Calculations on a neutral Ta vacancy defect (Vac_Ta) in TaMo3N4 (space group P-3m1) (32-atom supercell) with PBE yield a mean outward shift of the defect site's first shell of neighbours of 0.017 Å and a largest shift of a host atom of 0.088 Å.
Calculations on the CSi3(11-20) surface (space group R3m) (film 10.0 angstroms in thickness) with WC (remark: doubtful: it includes the strain energy of another functional's geometry) yield a surface energy of 1.01 J/m2.
Calculations on MnCoPb (space group P63/mmc) with PBE yield a volume of 16.2 Å³/atom.
Calculations on an isolated sheet of AlB3N4 with revPBE (remark: doubtful: the cell and its end members may not have kept one structure) yield an energy of mixing from BN and AlN as such sheets of 258.2 meV/atom.
Calculations on Cd5Se2Te3 (space group Cm) with r2SCAN yield a lattice constant a of 7.831 Å, a lattice constant b of 4.521 Å and a lattice constant c of 18.62 Å.
With r2SCAN, we obtain for the TiCo2Be(110) surface (space group Fm-3m) (film 7.9 angstroms in thickness) a work function of 4.47 eV.
With HSE06, we obtain for a (110)-oriented film of Ba2YNbO6 (thickness of about 9 Å, with substitution of the outermost O by Se) (remark: doubtful: this k-mesh is coarse for a metal) a work function of 4.10 eV.
Calculations on Bi3SbSe2Te4 (space group Cm) with PET-MAD-S 1.6 (machine-learned potential) yield a volume of 33.9 Å³/atom.
With LAK, we obtain for SrPbS2O6 (space group Pm) (remark: doubtful: it includes the strain energy of another functional's geometry) an energy of mixing from PbSO3 and SrSO3 in the P21/m structure of 0.926 meV/atom.
With r2SCAN+rVV10, we obtain for the CoNiSi2(110) surface (space group Pmm2) (film 4.3 angstroms in thickness) a calculated band gap of 0.00 eV.
Calculations on SnGe2SiO8 (space group P-1) with MACE-MPA-0 (machine-learned potential) yield a bulk modulus of 213 GPa.
With PBEsol, we obtain for AgCuAl2 (space group Pmmm) a lattice constant a of 2.773 Å, a lattice constant b of 3.058 Å, a lattice constant c of 6.904 Å, a density of 6.392 g/cm³, a mean distance to the nearest neighbour of 2.626 Å and a shortest distance between two atoms of 2.577 Å.
With PBE, we obtain for HfTiGe2O8 (space group I-4m2) a lattice constant a of 6.576 Å and a lattice constant c of 6.267 Å.
Calculations on Ni2GaSb (space group Pmn21) with PBEsol yield a lattice constant a of 3.665 Å, a lattice constant b of 5.519 Å, a lattice constant c of 5.834 Å, a density of 8.694 g/cm³, a mean distance to the nearest neighbour of 2.421 Å and a shortest distance between two atoms of 2.382 Å.
With r2SCAN, we obtain for the (110) surface of HfMoN2O2 (space group C2/m) (11.2 Å film) an ionization energy of 6.19 eV.
Calculations on the Ta2V(110) surface (space group I4/mmm) (film 4.5 angstroms in thickness) with PBE yield a density of states within about 0.2 eV of the Fermi level of 1.551 states/eV per atom.
With revPBE, we obtain for the SrFe2O3(100) surface (space group Cmmm) (film 3.8 angstroms in thickness) a net magnetic moment of 1.33 μB/atom.
With MEAM (force field), we obtain for the (001) surface of Ni3Al4 (space group C2/m) (12.4 Å film) a surface energy of 1.86 J/m2.
With optB86b-vdW, we obtain for a substitutional Ge impurity at the Al site (Ge_Al) in WAl12 (space group Im-3) (on 1 of 24 sublattice sites) a density of states within about 0.4 eV of the Fermi level of 0.309 states/eV per atom.
Calculations on TlSrI3 (space group Cmcm) with AM05 yield a formation energy of -1.58 eV/atom.
With WC, we obtain for the NiAgAl2(11-20) surface (space group R-3m) (film 8.4 angstroms in thickness) a work function of 4.12 eV.
With PBEsol, we obtain for an isolated sheet of Sc3Sb5Te12 (remark: doubtful) an ionization energy of 5.04 eV.
Calculations on InGa2Al2Sb4As (space group Cm) with AM05 (remark: doubtful: it includes the strain energy of another functional's geometry) yield an energy of mixing from InGa2Al2Sb5 and InGa2Al2As5 in the Cm structure of 18.85 meV/atom.
With PET-MAD-S 1.6 (machine-learned potential), we obtain for a substitutional Cu impurity at the Zn site (Cu_Zn) in Ti2PdZn (space group P4mm) (on 1 of 8 sublattice sites) a substitution energy of 0.20 eV.
Calculations on a (001)-oriented film of MgTe (thickness of about 12 Å, with substitution of the outermost Te by Se) with r2SCAN+SOC yield an ionization energy of 4.85 eV.
With PBEsol, we obtain for PtSn4 (space group Ccce) a formation energy of -0.34 eV/atom.
Calculations on the thortveitite-type In2Si2O7(110) surface (film 10.5 angstroms in thickness) with HSE06@PBE yield a calculated band gap of 3.92 eV.
With PET-OMat-S+D3(BJ) (machine-learned potential), we obtain for Cu3TaTe3Se (space group R3m) a volume of 23.8 Å³/atom.
With PBEsol+D3, we obtain for CdO (space group F-43m) a calculated gap between filled and empty levels of 0.000 eV.
Calculations on a neutral O vacancy (site 9 of 9) in La5YO9 (space group Cm) (30-atom cell, from the pure elements) with MACE-MPA-0 (machine-learned potential) yield a formation energy of 6.15 eV.
With AM05, we obtain for the CoAgAl4(11-20) surface (space group R-3m) (film 6.2 angstroms in thickness) a density of states within about 0.2 eV of the Fermi level of 0.605 states/eV per atom.
With r2SCAN+rVV10, we obtain for a neutral W vacancy defect (Vac_W) in NbWSe4 (space group P-6m2) (24-atom supercell) a mean outward shift of the defect site's first shell of neighbours of 0.040 Å and a largest shift of a host atom of 0.106 Å.